First-principles data

We ran DD-PBE0 on HSE06 geometries on the Fe–O complex (Fe_Ga–O_N) in GaN (charge 0, spin 2, about Cs symmetry, nucleus: Ga with 4 N at 1.91 to 1.97 Å, 3.18 Å from the atom with the most spin, mean of 2 alike) (remark: the isotropic part lacks core polarization) and found that its ⁶⁹Ga isotropic hyperfine coupling is 5.67 MHz and its ⁶⁹Ga anisotropic hyperfine parameter b (A∥ = a + 2b) is 0.65 MHz.